Simulation summary

orthorhombic MgAlBO4 (Pnma, no. 62) was studied in DFT-HSE06, where its computed band gap equals 8.3 eV.
Tl2MgHfS4 (C2/c) was studied in r2SCAN+rVV10, where its computed band gap equals 0.9 eV.